Simulation summary

Q: What does GFN1-xTB (tight binding) give for Zr4S5Se2Te (P3m1) (pressure: 2 GPa) (remark: doubtful: it relaxed to a cell whose proportions differ from the given one's by over 8%)?
A: The volume per atom is 21.4 Å³/atom.